formula & system & functional & remark & d(F–Zn) [Å] \\
\hline
fluorinated wurtzite ZnO(10-10), with 11.9 F per nm² & surface F atom (bonded to Zn; 2.4 Å below the adsorbate-free surface's top heavy atom) beside reacted SiCl4 (split into Cl3Si (on O) and Cl (on Zn)), coverage 0.75 per nm² & r2SCAN+rVV10 & the surface is metastable, as it has a lower form; other products may be lower & 2.06 \\